KRu$_2$Cl$_6$ (space group No. 162) was studied in r2SCAN meta-GGA, where its magnetic moment equals 0.11 μB per atom.
NaMn$_3$O$_6$ (space group No. 63) was studied in r2SCAN+U, where its magnetic moment equals 0.00 μB per atom.
Within r2SCAN meta-GGA, Sm$_2$Lu$_2$BiSb (space group No. 107) (remark: 4f moments left out; the magnetic order is undecided) is found to have a magnetic moment of 0.18 μB per atom.
Within r2SCAN+rVV10, Mn$_2$MoCl$_7$ (space group No. 5) (remark: the magnetic order is undecided) is found to have a magnetic moment of 0.00 μB per atom.
Within r2SCAN meta-GGA, Cd$_2$Ti$_4$N$_3$ (space group No. 164) is found to have a magnetic moment of 0.00 μB per atom.
RbLiMnI$_4$ (space group No. 82) was studied in r2SCAN+U, where its magnetic moment equals 0.00 μB per atom.
MgNiGe (space group Imma) was studied in r2SCAN meta-GGA, where its magnetic moment equals 0.00 μB per atom.
Within r2SCAN+rVV10, ScVCrSn (space group F-43m) is found to have a magnetic moment of 0.00 μB per atom.
Within DFT (PBE), EuMoCN (space group R3m) is found to have a magnetic moment of 0.00 μB per atom.
perovskite RbMnF3 (space group Pm-3m) was studied in r2SCAN+rVV10, where its magnetic moment equals 0.00 μB per atom.
CsCrCl$_3$ (space group No. 14) was studied in r2SCAN+rVV10, where its magnetic moment equals 0.00 μB per atom.
lithium barium nickel oxide (Li2BaNiO4) (space group I-42m) was studied in r2SCAN+U, where its magnetic moment equals 0.50 μB per atom.
Cs$_2$KAg$_2$Cl$_5$ (space group No. 71) was studied in HSE06 hybrid DFT, where its magnetic moment equals 0.00 μB per atom.
Within r2SCAN meta-GGA, Mn$_2$NbSn (space group No. 216) is found to have a magnetic moment of 1.39 μB per atom.
KGeBr$_3$ (space group No. 11) was studied in r2SCAN meta-GGA, where its magnetic moment equals 0.00 μB per atom.
Ta$_3$NbWB$_5$ (space group No. 38) was studied in DFT (PBE), where its magnetic moment equals 0.00 μB per atom.